DFT results

| formula | case | functional | remark | result |
|---|---|---|---|---|
| Pca21-phase ZrO<sub>2</sub> with germanium on 6.25% of its cation sites and charge-uncompensated vacancies on 1.56% of its O sites | stress-free, one quasi-random Zr30Ge2O63 cell, single domain, axis 1 the long one and 3 along the polarization as counted from fluorite | DFT (PBEsol) | not checked against measurements | elastic constant C44 72 GPa; elastic constant C55 68 GPa; elastic constant C66 101 GPa |
| O(2×2)/Ru(0001) surface with hcp-site O at 1/4 ML coverage | C atom (bonded to H, O and 2 C) of intact adsorbed AlMe2(OiPr), coverage 0.99 per nm² | RPBE ΔSCF on r²SCAN+rVV10 geometries | its lab check passed, but had no case like this | core-level C 1s binding energy (from the Fermi level, calibrated to one measured line) 285.49 eV |
| α-cristobalite SiO<sub>2</sub>(101) with 4.9 ≡Si-OH per nm² (one OH per surface Si bearing it) | etch step (*CH2)2(*O)SiF + HF(g) + HF(g) → (*CH2)(*O)SiF2 + *CH3 + HF(g) (HF breaking the Si-C back bond, with a second HF as the proton's relay; CH2 in place of two of the site's O neighbours), 1.63 nm² cell | transition-state theory on r²SCAN+rVV10 | this method missed its lab check on barriers | log10 of the rate constant of crossing the barrier in s⁻¹ (from the adsorbed state, 25 °C) -27.9; log10 of the rate constant of crossing the barrier in s⁻¹ (from the adsorbed state, 250 °C) -10.7; log10 of the rate constant of crossing the barrier in s⁻¹ (from the adsorbed state, 600 °C) -1.5 |
| surface-bound SiCl<sub>3</sub>CH<sub>3</sub> on (210)-oriented TiSi (silicon termination, axial lengths b < c < a) | - | optB88-vdW//rev-vdW-DF2 | the same calculation in rev-vdW-DF2 missed its lab check | adsorption energy (negative if bound) -0.72 eV; formation energy (against CH4(g), SiH4(g), HCl(g) and H2(g)) -3.17 eV |